Simulation summary

Formula, Space group, Case, Method, Energy of substitution [eV]
Bi2Sb4STe8, P1, "In substituting for Bi (next to 2 S and 4 Te), 1 in 4", rVV10, 0.0